RPBE//r2SCAN+rVV10 predicts that the reaction hexyne → C6H10* (in which its C bonds to the surface's N; hexyne = 3-hexyne) on pristine TiN(100) (1.16 nm² cell) (remark: r2SCAN+rVV10 missed its lab check on barriers) has an activation energy from the adsorbed state of 1.11 eV and an ETS relative to the separated reactants of 1.44 eV.